Simulation summary

Within r2SCAN0, carbon disulfide in Pbcn, no. 60 (at 1.5 GPa) (remark: doubtful: it includes the strain energy of another functional's geometry) is found to have an enthalpy relative to the P42/mnm structure of -8.67 meV/atom.

CSe2 in Pa-3 (at 2 GPa) was studied in DFT-LDA, where its enthalpy relative to the P42/mnm structure equals -17.44 meV/atom.

CTe2 in P41212 (at 2 GPa) was studied in SCAN (remark: doubtful: it includes the strain energy of another functional's geometry), where its enthalpy relative to the P42/mnm structure equals -280.8 meV/atom.